First-principles data

At the LAK on r2SCAN geometries level, a Zn atom (bonded to 4 O; 3.01 Å from the defect) at interstitial H (charge -1; as a hydroxyl; nearest metals Zn at 2.4 Å, Zn at 2.4 Å, In at 2.5 Å, Ga at 2.6 Å and In at 2.6 Å) in amorphous InGaZnO4 quenched at 270 K/ps (remark: such values missed their lab check; a learned potential made the glass; metals trap two of the electrons, and in HSE06 such forms are almost never as stable as charge +1) shows a ⁶⁷Zn quadrupolar coupling constant C_Q of 25.9 MHz.